crystal	symmetry	case	measured	theory	remark	result
Zr2B3	Cmcm	+2% uniaxial strain along [001]	-	DFT (LDA)	-	density of states within about 0.2 eV of the Fermi level 0.404 states/eV per atom
SrZn5	F-43m	on the lattice of SrAg5	-	DFT (PBEsol)	-	mean distance to the nearest neighbour 2.918 Å; mean distance from the Zn site to its first shell of neighbours 2.976 Å
Co2Cr	Pnma	-	-	DFT (PBEsol)	-	volume 10 Å³/atom
Hg5STe4	Imm2	+3% biaxial strain in the (010) plane, other dimensions held	-	PET-OMAD-S (machine-learned potential)	-	energy relative to the unstrained cell 16.07 meV/atom; mean in-plane stress, positive in tension 2.455 GPa
wurtzite ZnS	-	+3.6% shear strain between [1-100] and [11-20]	unstrained ZnS (2H, P63mc): band gap 3.91 eV (2 K, gap at Gamma)	DFT (r2SCAN)	-	calculated band gap 2.7 eV
Nb3BC3	Imm2	-	-	DFT (PBEsol)	-	density of states within about 0.2 eV of the Fermi level 0.339 states/eV per atom
YSb	Pm-3m	on the lattice of LaSb	-	DFT (r2SCAN)	doubtful	mean Fermi velocity 3.642 10⁵ m/s
ScSeF	Pmmn	-	-	r²SCAN+D3(BJ)	-	mean electron effective mass 3.36 m_e
In4BaGeSi2	P4/mmm	-	-	DFT (LDA)	-	calculated band gap 0.0 eV
delafossite GaAgO2	R-3m	+1.6% uniaxial strain along [0001]	-	hybrid DFT (HSE06)	doubtful	hole mass (harmonic mean over directions) 0.697 m_e
AlCo2Ta2P	I-42d	-	-	SevenNet-0 (machine-learned potential)	-	bulk modulus 184 GPa
NiFe	R-3m	-	-	DFT (PBEsol)	-	calculated band gap 0.0 eV